[PBE+D3(BJ)] LuScO2Br2 (space group P4mm) (remark: without LO-TO splitting): highest zone-center phonon = 582 cm⁻¹
[DFT-PBEsol] InRuSn4 (space group I4/mcm) (remark: without LO-TO splitting): highest zone-center phonon = 171 cm⁻¹
[DFT-PBE] rock-salt ScSb (space group Fm-3m) (remark: without LO-TO splitting): highest zone-center phonon = 208 cm⁻¹
[GFN1-xTB (tight binding)] In3Ga2AlN6 (space group P3m1) (remark: without LO-TO splitting): highest zone-center phonon = 501 cm⁻¹
[rev-vdW-DF2] ZnSnPAs (space group Pmm2), -0.5% uniaxial strain along [010] (remark: without LO-TO splitting): highest zone-center phonon = 299 cm⁻¹
[DFT-PBE] MgZnO2 (space group P-4m2), -2% biaxial strain in the (001) plane (remark: without LO-TO splitting): highest zone-center phonon = 531 cm⁻¹
[MACE-MPA-0+D3(BJ) (machine-learned potential)] MgCd2SnO4 (space group Amm2) (remark: doubtful: it relaxed to a cell whose proportions differ from the given one's by over 8%; without LO-TO splitting): highest zone-center phonon = 594 cm⁻¹
[MACE-MPA-0 (machine-learned potential)] PbTi2ZrO6 (space group P4/mmm) (remark: without LO-TO splitting): highest zone-center phonon = 666 cm⁻¹